Calculations on HgPtW (P4/nmm) with r2SCAN meta-GGA (remark: without LO-TO splitting) yield a maximum zone-center phonon frequency (no LO-TO splitting) of 213 1/cm.

Calculations on Hf$_{2}$CB (P4/nmm) with LAK yield a near-Fermi-level density of states (DOS, window half-width ≈ 0.2 eV) of 0.329 states/eV per atom.

Calculations on TiRh3 (Pm-3m) (-3% uniaxial strain along [111]) with DFT (PBEsol) yield a min. optical phonon freq. at Γ (imag. as negative) of 166.2 1/cm.

Calculations on Al4SbP3 (Amm2) with r2SCAN0 yield a calculated min. direct gap of 1.988 eV.

Calculations on Pb$_{2}$Fe (P4$_{2}$/mnm) with HSE06 hybrid DFT (remark: not the ground state) yield a magnetic moment per atom of 1.02 μ_B/atom.

With r2SCAN meta-GGA, we obtain for ordered LiBa$_{0.5}$Sr$_{0.5}$Sb (P-4m2) a D$_{calc}$ of 3.680 g/cm3, a ⟨d$_{NN}$⟩ of 3.265 Å, a lattice parameter along the a axis of 5.359 Å, a c of 7.579 Å and a Li-site bond length averaged over the 4 nearest neighbours of 3.283 Å.

Calculations on δ-WN with SOGGA yield a near-Fermi-level density of states (DOS, window half-width ≈ 0.4 eV) of 0.495 states/eV per atom.

Calculations on AuRb (Fm-3m) (at the lattice parameters of CsAu) with DFT-LDA (remark: without LO-TO splitting) yield a maximum zone-center phonon frequency (no LO-TO splitting) of 62 1/cm.

Calculations on NbAlPb$_{2}$O$_{6}$ (Fm-3m) with SevenNet-0 (machine-learned potential) yield a longitudinal sound velocity v$_{l}$ (polycrystalline) of 5.659 km/s, a transverse acoustic velocity v$_{T}$ in polycrystalline form of 3.019 km/s and a θ$_{D}$ from the mean sound velocity of 432.3 K.

Calculations on Pt6SnPb5 (R32) (-0.75% biaxial strain in the (0001) plane) with r2SCAN+SOC yield a mean atomic volume of 21.6 Å3/atom.

Calculations on AlScSr$_{2}$O$_{6}$ (Fm-3m) with HSE06 hybrid DFT yield a near-Fermi-level density of states (DOS, window half-width ≈ 0.2 eV) of 0.419 states/eV per atom.

With vdW-DF, we obtain for Ru$_{2}$YGeP (I4mm) a mean atomic volume of 17.6 Å3/atom.